First-principles data

Q: What does r2SCAN+rVV10 give for an uncharged 180° domain wall in an SnS-type monolayer of Sn2SSe (Sn and S above, Sn and Se below) (started on a row with a lower metal, two walls per 6 cells) (remark: not checked against measurements; the wall may be at a saddle, and functionals differ widely)?
A: The domain-wall energy per unit length (negative when stripes are favoured) is 54.94 meV/Å and the polar displacement ratio u_max/u0 (peak between walls over uniform layer) is 0.98.

Task: estimate the HSE result for a Ge dangling bond (backed by three Ge) with added OH near the interface of SiO2 on Ge(001) (1.0 Å into the Ge from interface 2) (remark: one site in one model; its depth differs with its charge).
Answer: total spin magnetization in charge state 0 0.00 μ_B

Q: What does ωB97M-V//r2SCAN+rVV10 give for the reaction Zr(SCH3)4* + 4 H* (on O) → Zr vacancy holding 4 H + Zr(SCH3)4(g) at a top Zr atom (originally bonded to 6 O) on ZrO2(-111) (monoclinic phase, bare surface) (1.33 nm² supercell) (remark: not checked against measurements; a state may be metastable)?
A: The desorption energy (E_des) of the etch product is 5.41 eV.

Q: What does rev-vdW-DF2 give for the bond scission of adsorbed HCHO that gives HCO* and H* on iridium (100) (remark: not checked against measurements)?
A: The ΔEr (each adsorbed species calculated separately) is -0.76 eV.

Q: What does ωB97X-D3(BJ) give for the transition state of the gas-phase ligand exchange Ni(EtCp)2 + AlCl3 → Ni(EtCp)Cl + Al(EtCp)Cl2 (triplet path, step 1 of 2)?
A: The r(Al–C) for the bond made in the reaction is 2.10 angstrom and the Mayer bond order (MBO) of the Al–C bond created during the reaction is 0.71.

Task: estimate the RPBE on r2SCAN geometries result for a neutral niobium vacancy (VNb) in NbSi2 [P6_222, hexagonal] (chemical potentials bounded by the elemental phases or spontaneous vacancy formation, competing compounds not considered) (remark: not checked against measurements).
Answer: Nb-rich formation energy 3.58 eV and Si-rich formation energy 2.00 eV

Task: estimate the LAK on r2SCAN geometries result for an In atom (neighbours O at 2.07, 2.08, 2.09 and 2.33 Å; nearest metal Ga at 2.94 Å; 2.96 Å from the defect) at an O vacancy holding one H (charge 0; as H on metal; the missing O was bonded to 1 In and 3 Zn; nearest metals Zn at 2.0 Å, Zn at 2.0 Å, In at 2.2 Å, Zn at 2.8 Å and In at 3.0 Å) in amorphous In-Ga-Zn oxide (In:Ga:Zn = 3:1:1) (remark: a learned potential made the glass; it may ionize in a larger cell; this form is never the stable one in HSE06).
Answer: local s spin magnetization inside the PAW sphere 0.072 electrons, p-projected spin density integrated over the atomic PAW sphere 0.040 electrons and local d spin magnetization in the PAW sphere 0.004 electrons

Q: What does r2SCAN+rVV10//rev-vdW-DF2 give for the reaction H2O2* → 2 OH* on Rh(111) precovered with 1.9 (MeCp) per nm² (1.57 nm² cell) (remark: the same calculation in rev-vdW-DF2 missed its lab check on clean surfaces' barriers; the slab's lower magnetic state isn't used)?
A: The reaction barrier measured from the adsorbed reactant is 0.12 eV and the activation energy of the reverse reaction from the separately adsorbed products is 3.20 eV.

Q: What does GGA-PBEsol give for the band of the Si-O stretch of OH bonded to Si (mixed with the motion of the slab's own bonds; 3 modes per cell) at the reacting site after the step Al-O-H* + HfCl4 → Al-O-HfCl3* + HCl (earlier: AlMe3 monomer binds at O-H and loses Me as CH4, then H2O replaces the grafted group's Me with OH, releasing CH4 (twice)) on hydroxylated (101) face of α-cristobalite SiO2 with 4.9 OH nm⁻² present as single silanols (1.6 nm² surface cell) (remark: not checked against measurements; the product may have lower forms; rough, from few k-points)?
A: The IR intensity per cell summed over both in-plane directions is 180 km/mol.

Q: What does r²SCAN give for a bismuth-for-boron substitution (BiB) in TiB2 [P6/mmm, hexagonal] (remark: not checked against measurements; may not be converged with the cell's size)?
A: The solution energy of Bi relative to bulk Bi and bulk B is 12.40 eV.

Q: What does r2SCAN+rVV10 give for a shorted capacitor of wurtzite ZnO (0001) between NiAl(110) electrodes (8 cation planes thick, CsCl-type NiAl strained to fit the film, abrupt single-domain model) (remark: not checked against measurements)?
A: The εzz at the film center (relative to bulk at the same in-plane lattice) is 0.3 % and the average out-of-plane polar off-centering of cations relative to anions in the bulk is 0.63 angstrom.

Q: What does rev-vdW-DF2 give for Ta(CH3) adsorbed on Al-terminated Al3Ta(110) precovered with 17.9 Ta per nm² (1.4 nm² cell) (remark: the surface itself rearranges; the layer rearranges into a lower form than its reference)?
A: The Bader net charge Q_ads is -0.29 e, the adsorption-induced work function change is -0.10 eV and the top harmonic vibrational frequency of the adsorbed species is 2948 cm⁻¹.